First-principles data

A Ge dopant on a Ga site in ordered In0.5Ga0.5S0.5Se0.5 (C2/m) (on 1 of 6 sublattice sites) was studied in HLE16, where its net spin moment of the cell equals 0.997 μB and its largest spin moment on one atom equals 0.308 μB.